trigonal ordered Ta0.5Nb0.5N [#164], neutral vacancy on the nitrogen sublattice (next to 6 Nb), 32-atom cell, from the pure elements / GGA-PBEsol / defect formation enthalpy ΔHf: 3.24 eV
orthorhombic ordered CdTe0.5Se0.5 [#21], neutral cadmium-on-tellurium antisite, under -3.6% of biaxial strain in the (110) plane ({100} on the underlying cubic axes), 32-atom cell, from the pure elements / GGA-PBEsol / defect formation enthalpy ΔHf: 2.38 eV
monoclinic Sn4Ge2Se3Te3 [#6], neutral vacancy on the selenium sublattice (site 1 of 3), 24-atom cell, from the pure elements / GGA-PBEsol / defect formation enthalpy ΔHf: 2.31 eV
laitakarite (Bi4Se3) [#166], neutral vacancy on the selenium sublattice (6-fold site), 28-atom cell, Se-rich / PBE+D3(BJ) (remark: doubtful) / defect formation enthalpy ΔHf: 2.22 eV
trigonal ordered In0.5Ga0.5Se [#164], neutral vacancy on the gallium sublattice, 32-atom cell, from the pure elements / rev-vdW-DF2 / defect formation enthalpy ΔHf: 2.24 eV
trigonal GaInSbAs [#156], neutral arsenic-on-gallium antisite, 36-atom cell, from the pure elements / WC (remark: doubtful: it includes the strain energy of another functional's geometry) / defect formation enthalpy ΔHf: 1.37 eV
trigonal LiSbTe2 [#164], neutral antimony-on-tellurium antisite, 36-atom cell, from the pure elements / GGA-PBEsol (remark: doubtful) / defect formation enthalpy ΔHf: 0.87 eV
Na2Te [Fm-3m], neutral Na-on-Te antisite, 24-atom cell, Te-rich / MACE-MPA-0 (machine-learned potential) / defect formation enthalpy ΔHf: 5.49 eV